First-principles data

Task: estimate the SCAN result for ordered In$_{0.5}$Ga$_{0.5}$S (P6$_3$mc) ((0001) in-plane biaxial strain of +3%).
Answer: calculated smallest direct gap 0.787 eV

Q: What does DFT-PBE give for GaInO$_3$ (R32) ([0001]–[1$\bar{1}$00] shear strain: +3%)?
A: The calculated smallest direct gap is 1.647 eV.
Experiment gives unstrained GaInO3 (β-Ga2O3 type, C2/m) a band gap of 3.3 eV (approximate).

Q: What does rev-vdW-DF2 give for macedonite (O$_3$PbTi)?
A: The calculated smallest direct gap is 2.211 eV.

Q: What does revTPSS give for AgH$_8$Li$_3$N$_4$ (I$\bar{4}$) ((001) in-plane biaxial strain of -1.5%)?
A: The calculated smallest direct gap is 2.258 eV.